Calculations on STa3Te in Cmcm with vdW-DF-cx (remark: doubtful: it includes the strain energy of another functional's geometry) yield an energy of mixing from Ta3Te2 and Ta3S2 in the I4/mmm structure of -7.658 meV/atom.